Calculated properties

Calculations on orthorhombic LaRh (111)/orthorhombic Si2CN4 (100) with r2SCAN+rVV10 with HSE06 band edges (remark: this method failed a lab check: a barrier's change between two metals on one substrate) yield an electron barrier height of 2.52 eV and a hole barrier height of 3.25 eV. With r2SCAN with HSE06 band edges, we obtain for Ho on InAs(110) (remark: this method failed a lab check: a barrier's change between two contacts on one III–V crystal; this method failed a lab check: a barrier's change between two nitrides or other such compounds on Si or Ge; 4f levels left out) an electron barrier height of -0.616 eV and a hole barrier height of 0.865 eV. Calculations on monolayer MoTe2 on TaN(110) with r2SCAN+rVV10 with HSE06 band edges (remark: this method failed a lab check: a barrier's change between two contacts, against spectra) yield an electron barrier height of 0.439 eV and a hole barrier height of 0.937 eV. With r2SCAN+rVV10 with HSE06 band edges, we obtain for bcc Na (100)/cubic RbCaF3 (100), fit 3 (remark: this method failed a lab check: a barrier's change between two metals on one substrate) an electron barrier height of 1.38 eV and a hole barrier height of 7.34 eV. With r2SCAN+rVV10 with HSE06 band edges, we obtain for orthorhombic PtSi (101)/tetragonal HgCdTe2 (100) [zincblende (110)] (remark: this method failed a lab check: a barrier's change between two metals on one substrate) an electron barrier height of -0.0309 eV and a hole barrier height of 0.463 eV. With r2SCAN+rVV10 with HSE06 band edges, we obtain for tetragonal HfSiS (001)/cubic RbCl (100) (remark: this method failed a lab check: a barrier's change between two metals on one substrate) an electron barrier height of 3.88 eV and a hole barrier height of 2.41 eV. Calculations on P-3m1 NiTe2(0001) on Cmcm BaPdS2(010) with r2SCAN+rVV10 with HSE06 band edges (remark: this method failed a lab check: a barrier's change between two metals on one substrate) yield an electron barrier height of 0.433 eV and a hole barrier height of 0.769 eV. Calculations on tetragonal TiAl (101)/cubic CaO (100) with r2SCAN+rVV10 with HSE06 band edges (remark: this method failed a lab check: a barrier's change between two metals on one substrate) yield an electron barrier height of 1.68 eV and a hole barrier height of 3.64 eV. With r2SCAN with HSE06 band edges, we obtain for Cr on In2AsP(001) (remark: this method failed a lab check: a barrier's change between two contacts on one III–V crystal; this method failed a lab check: a barrier's change between two nitrides or other such compounds on Si or Ge) an electron barrier height of 0.0527 eV and a hole barrier height of 0.698 eV. Calculations on cubic ScAl3 (100)/tetragonal BaHfN2 (001), fit 2 with r2SCAN+rVV10 with HSE06 band edges (remark: this method failed a lab check: a barrier's change between two metals on one substrate) yield an electron barrier height of 1.79 eV and a hole barrier height of 0.354 eV. With r2SCAN+rVV10 with HSE06 band edges, we obtain for Sn(100) on PbWO4(101) (scheelite structure) an electron barrier height of 1.86 eV. With r2SCAN+rVV10 with HSE06 band edges, we obtain for 1T'-MoTe2 (001)/rhombohedral InSe (0001) (remark: this method failed a lab check: a barrier's change between two metals on one substrate) an electron barrier height of 0.240 eV and a hole barrier height of 0.884 eV. With r2SCAN+rVV10 with HSE06 band edges, we obtain for monolayer MoS2 on Pt3Sn(111) (remark: this method failed a lab check: a barrier's change between two contacts, against spectra) an electron barrier height of 0.658 eV and a hole barrier height of 1.42 eV. Calculations on cubic Co2MnSi (110)/cubic MgAl2O4 (110) with r2SCAN+rVV10 with HSE06 band edges (remark: this method failed a lab check: a barrier's change between two metals on one substrate) yield an electron barrier height of 3.07 eV and a hole barrier height of 4.20 eV. With r2SCAN+rVV10 with HSE06 band edges, we obtain for Cd (0001) on corundum-type Al2O3 (01−12) an electron barrier height of 3.55 eV. With r2SCAN+rVV10 with HSE06 band edges, we obtain for Fm-3m Cu(100) on P42/mnm Bi2MgO6(100) (remark: this method failed a lab check: a barrier's change between two metals on one substrate) an electron barrier height of -1.04 eV and a hole barrier height of 2.11 eV.